Computed values

| crystal | system | method | remark | ⁷¹Ga NMR quadrupolar coupling parameter C_Q [MHz] |
|---|---|---|---|---|
| amorphous InGaZnO4 (a-InGaZnO4) | Ga atom (bonded to 3 O and 1 H; to 4 O without the defect; 1.75 Å from the defect) at an O vacancy holding two H (charge +2; as one H on metal and a hydroxyl; the missing O was bonded to 2 Ga and 1 Zn; nearest metals Ga at 1.8 Å, Ga at 1.9 Å, Zn at 2.5 Å, Zn at 3.9 Å and Ga at 3.9 Å) | LAK on r²SCAN geometries | such values missed their lab check; a learned potential made the glass | 26.9 |